DFT results

crystal & space group & system & functional & remark & classical (010) in-plane migration barrier (no ZPE) [eV] & ZPE-corrected (010) in-plane migration barrier (ZPE from r2SCAN) [eV] \\
\hline
Mo2C & Pbcn & S migration by the interstitial mechanism, at rest S takes a site of C and pushes that atom out & RPBE on rescaled r2SCAN geometries & not checked against measurements; the lowest interstitial has a host atom off its site, which may take a high barrier to reach; in the undisturbed crystal it would dissolve less, bind to vacancies more strongly and perhaps move faster; reaching this path from the most stable site may cost more & 2.36 & 2.35 \\